DFT results

compound	symmetry	system	theory	electron work function [eV]
Ca2Ni2O5(110) surface	Pbam, No. 55	-	r2SCAN	5.54
TaFe7C	Cmmm	(221) surface	r2SCAN	4.64
Fe4CoSiB2(001) surface	I4/mcm, No. 140	-	r2SCAN	4.59
millerite (nickel(II) sulfide)	-	(11-20)-oriented surface	r2SCAN	5.59
MoMn2C(121) surface	Pnma, No. 62	-	r2SCAN	4.22
Cm6NiSb2(001) surface	Immm, No. 71	-	r2SCAN	2.85
Ti6Mo2Ge(11-23) surface	R-3, No. 148	-	r2SCAN	3.76
ScMgCu4(110) surface	F-43m, No. 216	-	r2SCAN	4.15
Co2FeAl(103) surface	P4/mmm, No. 123	-	r2SCAN	4.57
FeRu3(20-21) surface	P6_3/mmc, No. 194	-	r2SCAN	4.85
CuCoSe2	P-42m	(001) surface	r2SCAN	5.51
GeV2S4(110) surface	Fd-3m, No. 227	-	r2SCAN	5.40
ScTaCo6	Fm-3m	(211) surface	r2SCAN	3.98
AlTiMo3N6	P6322	(11-20) surface	PBEsol	4.12
IrMoO6(101) surface	P2_1/c, No. 14	-	r2SCAN	7.05
ZrTiVMn3(10-10) surface	P6_3mc, No. 186	spin-restricted	PBEsol	3.78